Simulation summary

Task: estimate the DFT (r2SCAN) result for an arsenic dopant on an oxygen site (site 5 of 6) in NbTaO₅ in #10 (As doping level: 5%) (remark: doubtful).
Answer: net μ_spin per cell 1.004 Bohr magnetons

Task: estimate the DFT (r2SCAN) result for neutral antisite osmium on the phosphorus sublattice in marcasite-type osmium diphosphide in #58 (24 atoms per supercell) (remark: doubtful: the moment doesn't fit the electron count, so bands are partly filled on this k-mesh).
Answer: net μ_spin per cell 1.259 Bohr magnetons and largest on-site spin moment 0.907 Bohr magnetons

Task: estimate the TPSS result for a nitrogen dopant on an oxygen site (next to 2 Sn) in SnTi₂Ba₃O₉ in #35 (N doping level: 11.1%).
Answer: net μ_spin per cell 1 Bohr magnetons and largest on-site spin moment 0.544 Bohr magnetons

Q: What does PBE+D3(BJ) give for a neutral tin self-interstitial in Sn₄ZrS₁₀ in #164 (45 atoms per supercell) (remark: doubtful)?
A: The net μ_spin per cell is 0.005 Bohr magnetons.

Task: estimate the r2SCAN+rVV10 result for a nitrogen dopant on an oxygen site in rubidium trifluoromethoxide (RbCOF₃) in #14 (1-in-4 replacement).
Answer: net μ_spin per cell 1 Bohr magnetons and largest on-site spin moment 0.369 Bohr magnetons

Task: estimate the DFT (r2SCAN) result for neutral hydrogen in an interstitial position in ReO3-type tungstic oxide (32 atoms per supercell).
Answer: net μ_spin per cell 1 Bohr magnetons and largest on-site spin moment 0.384 Bohr magnetons

Task: estimate the DFT-PBE result for a neutral Co vacancy (next to 4 F and 2 O) in NaCo5O3F5 in Cm (28-atom cell) (remark: not the ground state).
Answer: net μ_spin per cell 27 Bohr magnetons and largest on-site spin moment 2.532 Bohr magnetons

Task: estimate the DFT-PBEsol result for a neutral nitrogen vacancy (site 4 of 4) in AlIn₅N₆ in #146 (24 atoms per supercell) (remark: doubtful).
Answer: net μ_spin per cell 0.104 Bohr magnetons and largest on-site spin moment 0.010 Bohr magnetons